formula  space group  method  result
HfZr2S5Se  P3m1  r²SCAN+D3(BJ)  lowest optical phonon at the zone centre (negative if imaginary) 21.23 cm⁻¹
S8SnSr6  Fm-3m  GGA-PBEsol  lowest optical phonon at the zone centre (negative if imaginary) 70.36 cm⁻¹; birefringence (extraordinary less ordinary index) 0.000